Computed values

Si: the Si(001) surface with 1 C, 1 O and 2 H added, structure 5e85c0 was studied in PBEsol, where its energy from the start equals -0.39 eV.
Within r²SCAN, Al2O3: the α-Al2O3(0001) surface with 1 F, 1 O and 1 H added, structure 36c0da is found to have an energy from the start of 0.13 eV.
HfO2: polar orthorhombic HfO2 with 1 N and 3 H added, and 1 O removed, in charge state −1, structure 1bbda4 was studied in PBEsol, where its energy from the start equals -0.35 eV.
SiC: 4H-SiC with 2 C, 1 F and 1 N added, in charge state +1, structure 5242e1 was studied in PBEsol, where its energy from the start equals -1.21 eV.
Within r²SCAN, SiO2: α-quartz with 2 N, 1 P and 1 H added, and 1 O and 1 Si removed, in charge state +1, structure 04a622 is found to have an energy from the start of -2.02 eV.